r²SCAN+rVV10 predicts that Mn3Se2S [P-6m2] has a largest atomic magnetic moment of 4.32 μB, a net magnetization of 0.00 T and an energy change from FM to the most stable non-FM ordering of -142 meV per magnetic atom.

r²SCAN+U predicts that Ni2CoMoO6 [Cmmm] has a largest atomic magnetic moment of 1.75 μB, a net magnetization of 0.00 T and an energy change from FM to the most stable non-FM ordering of -9 meV per magnetic atom.

r2SCAN meta-GGA gives YPdRuO5 [C2/c] a largest atomic magnetic moment of 1.35 μB, a net magnetization of 0.00 T and an energy change from FM to the most stable non-FM ordering of -49 meV per magnetic atom.

r2SCAN meta-GGA predicts that MnPdAl [P4/mmm] (remark: the magnetic order is undecided) has a largest atomic magnetic moment of 3.86 μB, a net magnetization of 1.08 T, a magnitude of the spin polarization at the Fermi level of 6 % and an energy change from FM to the most stable non-FM ordering of 2 meV per magnetic atom.

r2SCAN meta-GGA gives LiCoPd2 [P-6m2] a largest atomic magnetic moment of 2.13 μB, a net magnetization of 0.49 T and a magnitude of the spin polarization at the Fermi level of 55 %.

r2SCAN meta-GGA gives Ca2RuO5 [P212121] (remark: the magnetic order is undecided) a largest atomic magnetic moment of 0.95 μB, a net magnetization of 0.23 T and an energy change from FM to the most stable non-FM ordering of 0.0 meV per magnetic atom.

r2SCAN meta-GGA gives Ge2V3S6 [R-3] a largest atomic magnetic moment of 2.29 μB, a net magnetization of 0.00 T and an energy change from FM to the most stable non-FM ordering of -153 meV per magnetic atom.

r2SCAN meta-GGA gives Mn4Fe5 [P21/m] a largest atomic magnetic moment of 3.50 μB, a net magnetization of 0.00 T and a magnitude of the spin polarization at the Fermi level of 0.00 %.

HSE06 hybrid DFT predicts that ReSiO4 [C2/m] has a largest atomic magnetic moment of 0.91 μB and a net magnetization of 0.00 T.

r2SCAN meta-GGA gives LuFe4As2 [P42/mnm] a largest atomic magnetic moment of 2.77 μB, a net magnetization of 1.18 T, a magnitude of the spin polarization at the Fermi level of 65 % and an energy change from FM to the most stable non-FM ordering of 60 meV per magnetic atom.

r²SCAN+rVV10 predicts that CoNi2P2 [R-3m] (remark: the magnetic order is undecided) has a largest atomic magnetic moment of 0.30 μB, a net magnetization of 0.00 T, a magnitude of the spin polarization at the Fermi level of 0.00 % and an energy change from FM to the most stable non-FM ordering of -1.6 meV per magnetic atom.

r²SCAN+U+rVV10 gives CoSbF6 [P-1] a largest atomic magnetic moment of 2.66 μB, a net magnetization of 0.00 T and an energy change from FM to the most stable non-FM ordering of -13 meV per magnetic atom.

r²SCAN+U predicts that NdCuO3 [Imma] (remark: 4f moments left out) has a largest atomic magnetic moment of 0.81 μB, a net magnetization of 0.00 T and an energy change from FM to the most stable non-FM ordering of -205 meV per magnetic atom.

r²SCAN+U gives ZnPdV2O6 [C2/m] (remark: the magnetic order is undecided) a largest atomic magnetic moment of 0.72 μB, a net magnetization of 0.18 T and an energy change from FM to the most stable non-FM ordering of 0.0 meV per magnetic atom.

r2SCAN meta-GGA predicts that CoIr [P4/mmm] has a largest atomic magnetic moment of 1.99 μB, a net magnetization of 0.00 T, a magnitude of the spin polarization at the Fermi level of 0.00 % and an energy change from FM to the most stable non-FM ordering of -66 meV per magnetic atom.

r2SCAN meta-GGA gives CrRhGe [P-62m] a largest atomic magnetic moment of 3.39 μB, a net magnetization of 0.33 T, a magnitude of the spin polarization at the Fermi level of 31 % and an energy change from FM to the most stable non-FM ordering of -172 meV per magnetic atom.